We ran r2SCAN meta-GGA on interstitial ruthenium (Ru_i) diffusion in zincblende zinc(II) sulfide (net charge 0, unpaired electrons: 2) (remark: this method missed its lab check) and found that its migration energy for three-dimensional diffusion is 0.65 eV.

When Ge migration by the interstitial mechanism in Si (diamond-cubic, charge 0) is calculated with RPA+ on r²SCAN's orbitals (remark: r2SCAN's gap at that k-point is only 0.49 eV in one structure, and the RPA is unsure at small gaps), the migration energy for three-dimensional diffusion is 0.52 eV.

We ran HSE06 hybrid DFT on Mn migration by the interstitial mechanism in HfO2 (polar orthorhombic, charge 0, unpaired electrons: 1) (remark: If the spin changes on the way, to 3 unpaired electrons, the barrier in r2SCAN could be as low as 1.61 eV; If the spin changes on the way, to 3 unpaired electrons, the barrier in HSE06 could be as low as 1.47 eV; this method missed its lab check) and found that its migration barrier along [0 0 1] is 2.31 eV.

When interstitial helium (He_i) diffusion in cadmium(II) telluride (CdTe) (net charge 0) is calculated with r2SCAN meta-GGA, the migration barrier in all three dimensions is 0.41 eV.

We ran HSE06 hybrid DFT on the nitrogen–vacancy pair moving on the oxygen sublattice in wurtzite beryllium monoxide [P6_3mc, No. 186] (singly positive) and found that its E_m in the (0 0 1) plane is 2.52 eV and its energy of the highest-lying transition state in which the impurity atom moves is 2.02 eV.

We ran HSE06 hybrid DFT on interstitial phosphorus (P_i) diffusion in rhombohedral lanthanum aluminum oxide [R-3c, No. 167] (net charge +5) (remark: r2SCAN's barrier changed by +0.54 eV from the smaller supercell to the larger, so it may not be converged in the cell's size) and found that its migration barrier in all three dimensions is 1.44 eV.

We ran RPA+ on r²SCAN's orbitals on interstitial phosphorus (P_i) diffusion in gallium monoarsenide (GaAs) (singly negative) and found that its migration energy for three-dimensional diffusion is 0.89 eV.

We ran r2SCAN meta-GGA on interstitial carbon (C_i) diffusion in ordered zincblende In0.5Ga0.5As [P-4m2, No. 115] (doubly positive) and found that its E_m in the (0 0 1) plane is 0.94 eV and its E_m (3D, upper bound) is 1.65 eV.

We ran r2SCAN meta-GGA on interstitial zinc (Zn_i) diffusion in hexagonal boron nitride (doubly positive) (remark: this method missed its lab check) and found that its E_m in the (0 0 1) plane is 0.31 eV.

When Ar migration by the interstitial mechanism in C (diamond-cubic, charge 0) is calculated with HSE06 hybrid DFT (remark: At the highest saddle the closed shell isn't the lowest electronic state; r2SCAN's value in the smaller cell, where this and the later corrections are taken, differs from the larger cell's by 0.23 eV), the migration energy for three-dimensional diffusion is 3.02 eV.

When interstitial vanadium diffusion in α-quartz silicon(IV) oxide (doubly positive, unpaired electrons: 3) is calculated with RPA+ on HSE06's orbitals (remark: this method missed its lab check), the migration barrier along [0 0 1] is 0.42 eV.

We ran r²SCAN on a learned potential's paths on oxygen vacancy hopping in distrontium stannate (Sr2SnO4) [Cmce, No. 64] (ion charge: -2, path: the easiest) and found that its migration barrier is 0.46 eV.